DFT results

According to r2SCAN molecular dynamics, the recoil ejection of CuH from the surface of H-modified Cu(111) (4.6 H nm⁻² added to the bare surface) (5.276 eV outward recoil normal to the surface applied to all of CuH including shared ligands, one trajectory, 9 Cu-Cu, 1 Cu-H, 2 H-Cu bonds to the surface, Cu 0.91 Å below the highest atom, A = 0.66 nm², T = 0 K) has a spin magnetic moment within the atom-centered spheres of the CuH at 136.3 fs into the trajectory of 0.00 Bohr magnetons.